ordered GaP0.2As0.8(1 0 0) surface [I-4m2], 7.9 Å film
functional: WC
calculated smallest direct gap: 1.301 eV
observed: GaP0.2As0.8 (alloy, F-43m): band gap = 1.67 eV (polycrystal, 1e+17 carriers per cm³, 300 K, direct, electroreflectance)

Pt-Cu-Al compound Pt3Cu4Al [R3m], Mn on the Cu site (site 4 of 4), 6.25% Mn
functional: PBEsol
D(E) averaged from about 0.4 eV below to about 0.4 eV above E_F: 0.559 states/eV per atom
spin polarization ratio near the Fermi energy: 0.88 %
total spin magnetic moment of the cell: 4.386 Bohr magnetons
highest spin moment of any atom: 3.664 Bohr magnetons

Ca-Ni-In compound CaNi2In2 [C2/m]
functional: PET-OMat-S (machine-learned potential)
cell volume per atom: 21 Å³/atom

Ni-Au compound Ni3Au5 [Cmmm], Cd on the Au site (site 1 of 3), 1 in 20
functional: PBEsol
substitutional energy: -0.5 eV

BiInS3 (bismuth indium sulfide) [Pnma], (0 0 1) facet, 13.0 Å film
functional: HSE06
surface energy σ: 0.1 J/m^2

Mg2HgZnSe4 [I-42m]
functional: PET-OMat-S+D3(BJ) (machine-learned potential)
modulus of rigidity (Hill average): 16.88 GPa
polycrystalline Young's modulus (Hill): 45.64 GPa
C11: 65.69 GPa
C12: 45.61 GPa
C13: 44.78 GPa
C33: 62.26 GPa

Ta2Nb4Si5 [C2/c], neutral Nb-on-Ta antisite, 44-atom cell, from the pure elements
functional: optB88-vdW
remark: doubtful: it includes the strain energy of another functional's geometry
defect formation energy: -0.1 eV

Pt4InP (platinum indium phosphide) [P4/mmm], neutral Pt vacancy, 24-atom cell, from the pure elements
functional: MACE-MPA-0 (machine-learned potential)
defect formation energy: 0.9 eV

L12 In3Yb(1 1 1) surface, 10.5 Å film
functional: HISS
remark: doubtful
D(E) averaged from about 0.2 eV below to about 0.2 eV above E_F: 0.545 states/eV per atom

Ag3P11 (silver phosphide) [Cm], Pb on the P site (site 5 of 7), 1 in 22
functional: r²SCAN
length of lattice vector a: 13.30 angstrom
length of lattice vector b: 7.628 angstrom
lattice parameter c: 6.739 angstrom
average of the 4 shortest interatomic distances from the doping site: 2.727 angstrom
volume change per atom: 2.922 %

MnFe5Pt2Ni8 [P1]
functional: PBEsol
D(E) averaged from about 0.4 eV below to about 0.4 eV above E_F: 0.936 states/eV per atom
spin polarization ratio near the Fermi energy: -24.68 %
highest spin moment of any atom: 3.068 Bohr magnetons
energy relative to the composition-weighted average of Fe3PtNi4 and Mn3PtNi4 in their C2/m forms: -2.259 meV per atom

ordered Hf0.8Ti0.2C, (100) thin film, about 7 Å thick ({310} on the underlying cubic axes), with Si for the outermost C
functional: SOGGA
calculated E_gap: 0.0 eV

Ti4N2PSb [P-6m2], C substituting for P, 1 in 4
functional: SevenNet-l3i5 (machine-learned potential)
substitutional energy: 1.7 eV

Ru-Co-Ni-Al compound Ru2CoNi2Al3 [R3m], (11-20) facet, 4.1 Å film
functional: HSE06
D(E) averaged from about 0.2 eV below to about 0.2 eV above E_F: 0.237 states/eV per atom
spin polarization ratio near the Fermi energy: 12.06 %
highest spin moment of any atom: 2.276 Bohr magnetons

Sc-Rh-Ag compound Sc3Rh2Ag [P4/mmm]
functional: r²SCAN+D3(BJ)-ATM
cell volume per atom: 18 Å³/atom

ordered Sn0.1Si0.4Ge0.5 [R3m]
functional: WC
D(E) averaged from about 0.4 eV below to about 0.4 eV above E_F: 0.089 states/eV per atom